{"formula": "Pt2SSe3", "sg": "P2/m", "case": "sheet, 2 layers", "xc": "PBE+D3(BJ)", "mean distance to the nearest neighbour [Å]": 2.462, "height between the outermost atoms [Å]": 17.22, "mean spacing of the layers [Å]": 9.729}